Simulation summary

Crystal	Space group	Method	Lowest optical phonon at the zone centre (negative if imaginary) [cm⁻¹]
V-Ir compound V7Ir	Im-3m	PET-OMAD-S (machine-learned potential)	175.4
Au-In-Sn compound AuInSn	R3m	SevenNet-0 (machine-learned potential)	60.32
Ba-Pd-Al compound Ba2Pd2Al	Fdd2	PET-OMat-S (machine-learned potential)	20.75
HfCa3GeO7	I4mm	MACE-MPA-0 (machine-learned potential)	-99.93
hafnium tantalum titanium oxide Hf2TaTiO8	C222	PET-OMat-S (machine-learned potential)	95.80
Cr-Ir compound CrIr2	C2/m	DFT (PBEsol)	108.3
Gd-Pd-Sn compound GdPdSn	P-62m	HSE06 hybrid DFT	87.05
Ag2P2S7	C2/m	MACE-MPA-0 (machine-learned potential)	-177.4